At the GGA-PBE level, a neutral vacancy on the Sc sublattice in rocksalt ScAs (cell size N_atoms = 32) shows an electronic DOS in a window of about ±0.4 eV centered on the Fermi energy of 0.254 states/eV per atom.
At the r²SCAN level, NbSi₂ (space group P3₂12, #153) (remark: doubtful: the average over energy may be far from the value at the Fermi level itself, and can even change the other way) shows an electronic DOS in a window of about ±0.4 eV centered on the Fermi energy of 0.301 states/eV per atom.
At the GGA-PBEsol level, a neutral vacancy on the Ru sublattice (site 2 of 2) in C14 Laves phase ZrRu₂ (cell size N_atoms = 36) shows an electronic DOS in a window of about ±0.4 eV centered on the Fermi energy of 1.013 states/eV per atom.
According to LDA, BaGe₂ (space group Fddd, #70) has an electronic DOS in a window of about ±0.4 eV centered on the Fermi energy of 0.373 states/eV per atom.
At the revPBE level, In substituting for Mg (site 1 of 4) in Mg6CuSn (space group Amm2) (16.7% In) shows an electronic DOS in a window of about ±0.4 eV centered on the Fermi energy of 0.382 states/eV per atom.
At the GGA-PBEsol level, neutral antisite Si on the Ru sublattice in SrHfRu₂Si₂ (space group P4mm, #99) (cell size N_atoms = 24) shows an electronic DOS in a window of about ±0.4 eV centered on the Fermi energy of 0.606 states/eV per atom.
At the GGA-PBEsol level, Ru3Ga4 (space group P-1) shows an electronic DOS in a window of about ±0.4 eV centered on the Fermi energy of 0.715 states/eV per atom.
At the GGA-PBE level, HfZrGe₂S₈ (space group P422, #89) shows an electronic DOS in a window of about ±0.4 eV centered on the Fermi energy of 0.117 states/eV per atom.
According to r²SCAN+rVV10, TiCoSi (space group P6̄2m, #189) has an electronic DOS in a window of about ±0.4 eV centered on the Fermi energy of 0.659 states/eV per atom.
According to LDA, Si incorporated on the Ge sublattice in LaCu₂Ge₂ (space group I4/mmm, #139) (dopant: Si, 10%) has an electronic DOS in a window of about ±0.4 eV centered on the Fermi energy of 0.252 states/eV per atom.
At the GGA-PBE level, SnSi4CGe4 (space group Cm) shows an electronic DOS in a window of about ±0.4 eV centered on the Fermi energy of 0.107 states/eV per atom.
According to r²SCAN, Al₃Zn (space group P6₃/mmc, #194) has an electronic DOS in a window of about ±0.4 eV centered on the Fermi energy of 0.372 states/eV per atom.
At the optB88-vdW level, CoIr (space group P4/mmm, #123) shows an electronic DOS in a window of about ±0.4 eV centered on the Fermi energy of 1.432 states/eV per atom, a spin polarisation of the electronic states near the Fermi level of -6.89 %, a Hill-averaged shear modulus G_H of 154.9 GPa, a polycrystalline Young's modulus (Hill) of 391.7 GPa, a largest atomic spin magnetic moment of 0.857 μB and a VRH Poisson's ratio of 0.264.
According to r²SCAN, Ta4NbC5 (space group R-3m) has an electronic DOS in a window of about ±0.4 eV centered on the Fermi energy of 0.323 states/eV per atom.
At the GGA-PBEsol level, Hf₆ZrTiC₂N₆ (space group Pm, #6) shows an electronic DOS in a window of about ±0.4 eV centered on the Fermi energy of 0.292 states/eV per atom.
At the GGA-PBEsol level, S incorporated on the C sublattice in Mo₃CP₂ (space group R32, #155) (1 of 4 replaced) shows an electronic DOS in a window of about ±0.4 eV centered on the Fermi energy of 0.441 states/eV per atom.